Computed values

crystal; system; functional; remark; result
α-cristobalite SiO2(101) surface with a single-silanol density of 4.9 nm⁻²; "reaction O-SiMe2(NMe2)* + NH2 → O-SiMe(NMe2)(CH2)* + NH3 (hydrogen abstraction by a radical; following O-H* + SiMe2(NMe2)2 → O-SiMe2(NMe2)* + HNMe2; the grafted Si is bonded to one O of the surface), 1.63 nm² simulation cell"; HSE06-D3(BJ)//r²SCAN+rVV10; "not checked against measurements; depends on whether the radical takes a hydrogen bond"; "Ea (relative to the adsorbed state) 0.44 eV; saddle-point energy relative to the separated reactants 0.22 eV; reverse activation barrier measured from the adsorbed final state 0.64 eV"
m-ZrO2(-111) hydroxylated with 4.5 bridging OH nm⁻²; reaction O-H* + HfCpCl3 → O-Hf(C5H5)Cl2* + HCl (HfCpCl3 = trichloro(cyclopentadienyl)hafnium), 1.33 nm² periodic slab model; ωB97M-V//r²SCAN+rVV10; "r2SCAN+rVV10 missed its lab check on barriers; a higher saddle may lie on the way; an unconfirmed saddle; includes a rearrangement of the surface"; activation energy Ea referenced to the adsorbed state 1.64 eV
germanium (100)-(2×1) with a single chlorine on each dimer atom; "etch step (*Ge)GeCl3 + Cl(g) → *Ge• + GeCl4(g) (Cl• breaking the last Ge-Ge back bond; once the site has reacted with 2 Cl2), in-plane supercell area: 1.28 nm2"; HSE06-D3(BJ)//r²SCAN+rVV10; "this method missed its lab check on barriers; includes the strain of a crowded layer; semilocal DFT tends to lower or remove radicals' barriers"; "activation energy Ea, referenced to the adsorbed state 0.42 eV; reverse reaction barrier with the products still adsorbed 3.63 eV; overall activation energy with desorption included, taken as the largest climb from any state to a later one 0.43 eV"
Au(111) with 0.9×10¹⁴ F/cm² on its terrace; etch step *Au + *F → AuF(g) (the Au is an adatom, and takes F from the terrace), in-plane supercell area: 1.16 nm2; rev-vdW-DF2//r²SCAN+rVV10; "not checked against measurements; a higher saddle may lie on the way"; "activation energy 0.03 eV; reverse reaction barrier with the products still adsorbed 0.15 eV; overall activation energy with desorption included, taken as the largest climb from any state to a later one 2.31 eV"